Simulation summary

Formula  Case  Method  Remark  Result
ZrO₂ in non-crystalline form  reaction Zr-O + HCl → Zr-Cl + H-O of one molecule with one Zr-O bond, at one 1.94 Å bond picked for a low transition state and for a low product, with the attacked Zr bonded to 6 O, and the leaving O to 2 Zr at an angle of 150° to the bond, in the product  r²SCAN+rVV10  a learned potential made the glass; other bonds change too; the molecule falls apart with no barrier  Bader charge of the attacked Zr 2.64 e; Bader charge of the leaving O -1.34 e; Bader charge of the molecule's Cl -0.69 e; Bader charge of the transferred H 0.62 e
ZrSiO₄ in non-crystalline form  reaction Zr-O + H2O → Zr-OH + H-O of one molecule with one Zr-O bond, bare site, one typical 2.12 Å bond, target Zr with 7 O neighbors, leaving O with 3 Zr neighbors, angles to the bond 109° and 132°  r²SCAN+rVV10  a learned potential made the glass  Bader charge of the attacked Zr 2.70 e; Bader charge of the leaving O -1.31 e